DFT results

compound; space group; method; plasma frequency [eV]; rms Fermi velocity [×10⁵ m/s]; resistivity times mean free path [×10⁻¹⁶ Ω m²]; lowest plasma frequency [eV]; highest plasma frequency [eV]; resistivity times mean free path along best axis [×10⁻¹⁶ Ω m²]
In4Mg6Ca; P-6m2, No. 187; r²SCAN; 4.31; 7.57; 20.9; 4.16; 4.59; 17.9
InHf2N; P63/mmc, No. 194; r²SCAN; 4.06; 5.57; 17.4; 3.75; 4.21; 17.2
RuCoYb2O6; P-1, No. 2; r²SCAN+U; 0.67; 0.43; 51.7; 0.34; 0.86; 33.2
IrNi3Ca2P4; P-4m2, No. 115; r²SCAN; 2.94; 3.45; 25.4; 2.88; 2.97; 24.3